HSE06 (partly with r²SCAN force constants) + T-matrix and Boltzmann transport gives Cl_As in ZB AsIn (q = +2, defect density 1×10²⁰ cm⁻³, RTA at 300 K, without phonon-carrier scattering) (remark: the same calculation in r2SCAN missed its lab check on dopants that give free carriers; the defect's scattering is probably a little low) a 50% accumulation frequency of the lattice thermal conductivity of 0.78 THz and a phonon mean-free-path threshold below which 50% of heat conduction occurs of 330 nm.

optB88-vdW//r²SCAN+rVV10 gives the reaction [C6H5N]H* + InMe3 → [C6H5N]InMe2* + CH4 (InMe3 = trimethylindium) at a full inhibitor layer of aniline (bound by aniline → C6H6N* + ½ H2; 2.6 per nm²) on clean molybdenum (110) surface (1.54 nm² supercell) (remark: not checked against measurements; its electronic state is in doubt) an energy barrier with respect to the adsorbed state of 1.50 eV.

HSE06-D3(BJ)//r²SCAN+rVV10 gives the reaction O-H* + Ru(EtCp)(dmpd) → O-Ru(EtCp)* + Hdmpd (Ru(EtCp)(dmpd) = (2,4-dimethylpentadienyl)(ethylcyclopentadienyl)ruthenium) on amorphous Al2O3 with 7.2 OH per nm² (1.11 nm² cell) (remark: r2SCAN+rVV10 missed its lab check on barriers; crowded by its periodic images; one patch of a glass that a learned potential made; the slab has a lower form) an energy barrier with respect to the adsorbed state of 1.44 eV and a saddle-point energy relative to the isolated reactants of 0.07 eV.

transition-state theory on rev-vdW-DF2//r²SCAN+rVV10 gives the reaction OH* + MeSH → SMe* + H2O (MeSH = methanethiol) on methylated amorphous SiO2 with 2.8 × 10¹⁴ Si-CH3/cm² and 1.4 × 10¹⁴ OH/cm² (SiOCH model) (at a gas pressure of 10 Pa, in a 1.45 nm² simulation cell) (remark: this method missed its lab check on sticking probabilities; one patch of a glass that a learned potential made; the slab may have a lower form; with estimated vibrations) a base-10 logarithm of the per-site net rate in s⁻¹ at 150 °C, assuming no competing reactions of -12.6, a base-10 logarithm of the per-site net rate in s⁻¹ at 250 °C, assuming no competing reactions of -10.2, a base-10 logarithm of the per-site net rate in s⁻¹ at 350 °C, assuming no competing reactions of -8.6 and a base-10 logarithm of the per-site net rate in s⁻¹ at 450 °C, assuming no competing reactions of -7.4.

PBE0-D3(BJ)//ωB97X-D3(BJ) gives the gas-phase dissociation BeF2 → BeF + F (remark: not checked against measurements) a ΔE_diss(0 K) of 6.91 eV.

RPBE predicts that Cl2 on clean Ir(111) (coverage 0.98 per nm², reacted: split into 2 × Cl (on Ir), 1 Cl-Cl bond opened) has a shortest bond length between an Cl atom of the adsorbate and an Ir atom of the surface of 2.52 Å.

LAK on r²SCAN geometries gives an O atom (bonded to 1 Ga and 2 Zn; 2.75 Å from the defect) at an O vacancy holding one H (charge +1; as H on metal; the missing O was bonded to 2 In and 1 Zn; nearest metals In at 1.9 Å, In at 2.0 Å, In at 3.2 Å, Zn at 3.4 Å and In at 3.4 Å) in low-density a-InGaZnO4 (ρ = 5.53 g/cm³) (remark: such values missed their lab check; a learned potential made the glass; includes a lasting rearrangement of the glass) an oxygen-17 quadrupolar coupling C_Q of 4.03 MHz.

scalar-relativistic CCSD(T) predicts that an isolated neutral As–Lu atom pair (collision: head-on, energy: CM frame, electronic state: lowest found) (remark: not checked against measurements) has a distance of closest approach r_0 at E = 1000 eV of 0.664 Å.